DFT results

When a surface O atom (bonded to 3 Al, and to Ga of the adsorbate; 2.0 Å below the adsorbate-free surface's top heavy atom) beside intact adsorbed GaEt3 on amorphous Al2O3 with a surface fluorine density of 7.2 nm⁻² (surface concentration Γ = 0.90 nm⁻²) is calculated with r²SCAN+rVV10 (remark: one small patch, and a learned potential made the glass; the surface is metastable, as it has a lower form; a bond of the surface opens), the O-Al bond length (min) is 1.81 angstrom, the longest O–Al bond length is 1.93 angstrom and the surface–adsorbate O–Ga bond length is 2.16 angstrom.